Calculated properties

When a N-on-C substitution next to a Si vacancy defect in β-carborundum (3C polytype, charge 0, spin 3/2, about C3v symmetry, nucleus: C with 4 Si at 1.88 to 1.90 Å, 2.91 Å from the atom with the most spin, mean of 3 alike) is calculated with r²SCAN on HSE06 geometries (remark: a state with opposed spins is lower; not HSE06's ground state), the net spin on the atom (in its Voronoi cell) is 0.046 electrons.

We ran HSE06 hybrid DFT on a La-on-Hf substitution next to an O vacancy defect in monoclinic hafnium dioxide (charge +2, spin 1/2, on the O site with 3 Hf at a mean 2.08 Å, about C1 symmetry, nucleus: Hf with 7 O at 2.06 to 2.18 Å, 4.34 Å from the atom with the most spin) and found that its net spin on the atom (in its Voronoi cell) is 0.001 electrons.